| crystal | symmetry | case | functional | result |
|---|---|---|---|---|
| IrCaO3 | Cmcm, No. 63 | - | DFT-r2SCAN | modulus of rigidity 83 GPa; elastic modulus 215 GPa |
| Pd5Te | C2/m | - | DFT-r2SCAN | modulus of rigidity 36 GPa; elastic modulus 100 GPa |
| Ni13Mg2Ca3 | R-3m, No. 166 | - | DFT-r2SCAN | mean atomic volume 13.8 Å3/atom |
| Co2Fe | P4/mmm, No. 123 | (001) surface | RPBE | surface energy 2.16 J m-2 |
| Zr4C2O | C2/m | - | DFT-r2SCAN | D_calc 6.62 g cm⁻³; decomposition energy (negative if stable) -14 meV per atom; atomization energy per atom 7.33 eV per atom; electronic density of states at the Fermi level N(E_F) 0.28 per eV per atom |
| Ir2Ti2Y | I4/mmm, No. 139 | (112) surface | DFT-r2SCAN | surface energy 1.95 J m-2 |
| HgMg11La | C2/m, No. 12 | - | BEEF-vdW | magnetic moment 0.00 μB per atom |
| β-GaLiO2 | - | - | r2SCAN+rVV10 | incompressibility 98 GPa |
| Ir3Ni | I4/mmm, No. 139 | Vac_Ir[0] | DFT-r2SCAN | M_tot(with vacancy) − M_tot(pristine) -0.73 μB |
| V2BiTbO8 | I-4m2, No. 119 | (100) surface | the study of adsorption in HSE06+D4 (starting from r2SCAN's structures) | energy of adsorption of OH from the D4-corrected HSE06 hybrid functional 2.20 eV |
| Fe8Co3ZnO16 | P-4m2, No. 115 | (001) surface | r2SCAN+U | energy of adsorption of H2O at a metal or metalloid ion site -1.26 eV; energy of adsorption of NH3 at a metal or metalloid ion site -1.31 eV; adsorption energy difference (H2O minus NH3) at a metal or metalloid cation site 0.05 eV |
| Ag2S2O7 | P-1 | - | DFT-r2SCAN | mean atomic volume 12.9 Å3/atom |
| MoNb2Hf | Immm, No. 71 | (110) surface | DFT-r2SCAN | work function Φ 3.94 eV |
| AgPd14Sb | P4/mmm, No. 123 | - | BEEF-vdW | calculated energy gap 0.00 eV |
| zinc-blende GaN | F-43m | - | the study of doping limits (r2SCAN, against HSE06's band edges) | n-type Fermi-level limit below E_C -1.53 eV; p-type doping limit relative to the valence band maximum 0.06 eV; max(n-type doping limit below CBM, p-type doping limit above VBM) 0.06 eV |
| TiMg4N4 | P-1, No. 2 | - | r2SCAN+rVV10 | E_f -1.22 eV per atom |